First-principles data

Task: estimate the transition-state theory on ωB97M-V//r2SCAN+rVV10 result for the reaction [C5H9O2]* + Hf(NMe2)4 → NMe2* + [C5H9O2]Hf(NMe2)3 (Hf(NMe2)4 = tetrakis(dimethylamido)hafnium) at a full inhibitor layer of pivalic acid (bound by tBuCOOH + NH2* → C5H9O2* + NH3; 3.4 per nm²), less one molecule per cell, on a-Si$_3$N$_4$ slab terminated by NH$_2$ (4.3 nm⁻²) and NH (4.3 nm⁻²) (1.16 nm² cell, gas at 10 Pa) (remark: not checked against measurements; from a constrained structure, not a true saddle; its edge-sharing tetrahedra may be unusually reactive; one patch of a glass that a learned potential made; the slab has a lower form; with estimated vibrations).
Answer: log10[k(250 °C)/s⁻¹] for the adsorbed precursor state reacting -25.3

Task: estimate the transition-state theory on HSE06-D3(BJ)//r2SCAN+rVV10 result for the reaction O-H* + Hf(MeCp)2Me(OMe) → O-Hf(MeCp)2Me* + MeOH (Hf(MeCp)2Me(OMe) = methoxo(methyl)bis(methylcyclopentadienyl)hafnium) at a full inhibitor layer of bis(dimethylamino)dimethylsilane (bound by SiMe2(NMe2)2 + H* → SiC4H12N* + C2H7N; 2.1 per nm²) on amorphous SiO2 with 4.1 OH per nm² (1.45 nm² cell, gas at 10 Pa) (remark: not checked against measurements; one patch of a glass that a learned potential made; the slab has a lower form; with estimated vibrations).
Answer: log10[k(250 °C)/s⁻¹] for the adsorbed precursor state reacting -7.4

Task: estimate the transition-state theory on optB88-vdW//r2SCAN+rVV10 result for the reaction Hf(NMe2)4 → Hf(NMe2)3* + NMe2* (Hf(NMe2)4 = tetrakis(dimethylamido)hafnium) at a full inhibitor layer of (dimethylamino)trimethylsilane (bound by SiMe3(NMe2) → SiC5H14N* + ½ H2; 2.0 per nm²) on clean Mo(110) (1.54 nm² cell, gas at 10 Pa) (remark: not checked against measurements; the inhibitors move aside, over an unknown barrier; with estimated vibrations).
Answer: log10[k(250 °C)/s⁻¹] for the adsorbed precursor state reacting -4.7

Q: What does transition-state theory on optB88-vdW//r2SCAN+rVV10 give for the reaction Ru(tmm)(CO)3 → Ru(tmm)(CO)3* (between the inhibitors; Ru(tmm)(CO)3 = tricarbonyl(trimethylenemethane)ruthenium) at a full inhibitor layer of butanal (bound by butanal → C4H7O* + ½ H2; 4.0 per nm²), less one molecule per cell, on clean W(110) (1.48 nm² cell, gas at 10 Pa) (remark: not checked against measurements; from a constrained structure, not a true saddle; the inhibitors move aside, over an unknown barrier; the top may be a constrained point on the way into the layer; with estimated vibrations)?
A: The log10[k(250 °C)/s⁻¹] for the adsorbed precursor state reacting is -2.0.

Task: estimate the transition-state theory on HSE06-D3(BJ)//r2SCAN+rVV10 result for the reaction HfCp2Me2 → Hf(C5H5)2Me* + Me* (opening one of the surface's Si-Si bonds; HfCp2Me2 = bis(cyclopentadienyl)dimethylhafnium) on Si(100)-(2×1):H with one H per dimer atom (1.18 nm² cell, gas at 10 Pa) (remark: r2SCAN+rVV10 missed its lab check on sticking probabilities; a lower path may exist; with estimated vibrations).
Answer: log10[k(250 °C)/s⁻¹] for the adsorbed precursor state reacting -8.7

Task: estimate the transition-state theory on ωB97M-V//r2SCAN+rVV10 result for the reaction O-H* + Hf(NEtMe)4 → O-Hf(NEtMe)3* + HNEtMe (Hf(NEtMe)4 = tetrakis(ethylmethylamido)hafnium) at a full inhibitor layer of aniline (bound by aniline + OH* → C6H6N* + H2O; 4.2 per nm²), less one molecule per cell, on amorphous HfO$_2$ with 6.7 OH per 100 Å² of surface (1.19 nm² cell, gas at 10 Pa) (remark: not checked against measurements; a surface atom is drawn up, over an unknown barrier; an unconfirmed saddle; crowded by its periodic images; one patch of a glass that a learned potential made; with estimated vibrations).
Answer: log10[k(250 °C)/s⁻¹] for the adsorbed precursor state reacting -1.4

Q: What does transition-state theory on rev-vdW-DF2//r2SCAN+rVV10 give for the reaction Ru(tmm)(CO)3 → Ru(tmm)(CO)3* (between the inhibitors; Ru(tmm)(CO)3 = tricarbonyl(trimethylenemethane)ruthenium) at a full inhibitor layer of pivalic acid (bound by tBuCOOH → C5H9O2* + ½ H2; 3.8 per nm²), less one molecule per cell, on clean Ru(0001) (1.57 nm² cell, gas at 10 Pa) (remark: not checked against measurements; from a constrained structure, not a true saddle; the inhibitors move aside, over an unknown barrier; the top may be a constrained point on the way into the layer; with estimated vibrations)?
A: The log10[k(250 °C)/s⁻¹] for the adsorbed precursor state reacting is 4.7.

Q: What does transition-state theory on optB88-vdW//r2SCAN+rVV10 give for the reaction [C5H7O2]* + Mo(NtBu)2(NMe2)2 → NMe2* + [C5H7O2]Mo(NtBu)2(NMe2)* (Mo(NtBu)2(NMe2)2 = bis(tert-butylimido)bis(dimethylamido)molybdenum) at a full inhibitor layer of acetylacetone (enol) (bound by Hacac + OH* → C5H7O2* + H2O; 3.6 per nm²), less one molecule per cell, on amorphous Al2O3 with 7.2 OH per nm² (1.11 nm² cell, gas at 10 Pa) (remark: not checked against measurements; a lower path may exist; crowded by its periodic images; one patch of a glass that a learned potential made; the slab has a lower form; with estimated vibrations)?
A: The log10[k(250 °C)/s⁻¹] for the adsorbed precursor state reacting is -18.1.

Q: What does transition-state theory on optB88-vdW//r2SCAN+rVV10 give for the reaction RuO4 → RuO4* (between the inhibitors) at a full inhibitor layer of trichloro(propyl)silane (bound by Si(nPr)Cl3 → SiC3H7Cl2* + Cl*; 2.0 per nm²) on clean Cu(111) (1.48 nm² cell, gas at 10 Pa) (remark: not checked against measurements; from a constrained structure, not a true saddle; the inhibitors move aside, over an unknown barrier; the top may be a constrained point on the way into the layer; with estimated vibrations)?
A: The log10[k(250 °C)/s⁻¹] for the adsorbed precursor state reacting is 9.0.

Task: estimate the transition-state theory on optB88-vdW//r2SCAN+rVV10 result for the reaction Ru(CO)3(tmm·H)* + H2 → RuH(CO)3* + tmm·H2 on O-Ru(CO)$_3$(tmm·H)* on amorphous TiO$_2$ (4.1 OH nm⁻²) formed by chemisorption of Ru(tmm)(CO)$_3$ at a surface O-H site (1.46 nm² cell, gas at 10 Pa) (remark: not checked against measurements; one patch of a glass that a learned potential made; with estimated vibrations).
Answer: log10[k(250 °C)/s⁻¹] for the adsorbed precursor state reacting -0.5

Q: What does transition-state theory on optB88-vdW//r2SCAN+rVV10 give for the reaction HfCl4 → HfCl3* + Cl* at a full inhibitor layer of aniline (bound by aniline + OH* → C6H6N* + H2O; 4.3 per nm²), less one molecule per cell, on amorphous InGaZnO$_4$ with 6.9 OH per 100 Å² of surface (1.16 nm² cell, gas at 10 Pa) (remark: not checked against measurements; from a constrained structure, not a true saddle; one patch of a glass that a learned potential made; the slab has a lower form; with estimated vibrations)?
A: The log10[k(250 °C)/s⁻¹] for the adsorbed precursor state reacting is 5.0.

Task: estimate the transition-state theory on rev-vdW-DF2//r2SCAN+rVV10 result for the reaction O-[C4H12NSi]* + Hf(NMe2)4 → O-Hf(NMe2)3* + [C4H12NSi]NMe2 (Hf(NMe2)4 = tetrakis(dimethylamido)hafnium) at a full inhibitor layer of bis(dimethylamino)dimethylsilane (bound by SiMe2(NMe2)2 + H* → SiC4H12N* + C2H7N; 3.1 per nm²), less one molecule per cell, on amorphous Ta$_2$O$_5$ with 4.7 OH per 100 Å² of surface (1.27 nm² cell, gas at 10 Pa) (remark: not checked against measurements; from a constrained structure, not a true saddle; one patch of a glass that a learned potential made; other bonds change too; the slab has a lower form; the true top may be higher; with estimated vibrations).
Answer: log10[k(250 °C)/s⁻¹] for the adsorbed precursor state reacting -6.6

Task: estimate the transition-state theory on rev-vdW-DF2//r2SCAN+rVV10 result for the reaction Mo(cht)(CO)3 → C10H7MoO3* + H* (by C-H scission, with the H going to the surface's N; Mo(cht)(CO)3 = tricarbonyl(cycloheptatriene)molybdenum) on pristine TiN(100) (1.16 nm² cell, gas at 10 Pa) (remark: this method missed its lab check on sticking probabilities; the adsorbed molecule has a nearly broken bond; with estimated vibrations).
Answer: log10[k(250 °C)/s⁻¹] for the adsorbed precursor state reacting -4.4

Task: estimate the transition-state theory on rev-vdW-DF2//r2SCAN+rVV10 result for the reaction RuO3(OH)* + H2 → RuHO2(OH)2* on Cu2O(100) with 5.6 bridging OH per nm² (a model of copper's native oxide), carrying the product of O-H* + RuO4 → O-RuO3(OH)* (1.43 nm² cell, gas at 10 Pa) (remark: not checked against measurements; a spin crossing wasn't calculated; its electronic state is in doubt; the precursor's own reaction is doubtful; with estimated vibrations).
Answer: log10[k(250 °C)/s⁻¹] for the adsorbed precursor state reacting -0.9

Task: estimate the transition-state theory on optB88-vdW//r2SCAN+rVV10 result for the reaction [CH3O]* + Ru(tmm)(CO)3 → [CH3O]Ru(tmm)(CO)2* + CO (Ru(tmm)(CO)3 = tricarbonyl(trimethylenemethane)ruthenium) at a full inhibitor layer of trimethoxy(propyl)silane (bound by Si(nPr)(OMe)3 → SiC5H13O2* + CH3O*; 1.3 per nm²) on bare C54-TiSi2(001) (1.57 nm² cell, gas at 10 Pa) (remark: not checked against measurements; a higher saddle may lie on the way; a spectator ligand has slipped on or left its metal; an unconfirmed saddle; the slab has a lower form; with estimated vibrations).
Answer: log10[k(250 °C)/s⁻¹] for the adsorbed precursor state reacting 2.1

Task: estimate the transition-state theory on rev-vdW-DF2//r2SCAN+rVV10 result for the reaction O-H* + Ru(tmm)(CO)3 → O-Ru(CO)3(tmm·H)* (Ru(tmm)(CO)3 = tricarbonyl(trimethylenemethane)ruthenium) at a full inhibitor layer of aniline (bound by aniline + OH* → C6H6N* + H2O; 3.8 per nm²), less one molecule per cell, on amorphous-like RuO$_2$ layer on Ru(0001) with 3.8 surface OH per nm² (modelling Ru's native oxide) (1.57 nm² cell, gas at 10 Pa) (remark: not checked against measurements; its electronic state is in doubt; one patch of a glass that a learned potential made; with estimated vibrations).
Answer: log10[k(250 °C)/s⁻¹] for the adsorbed precursor state reacting -1.1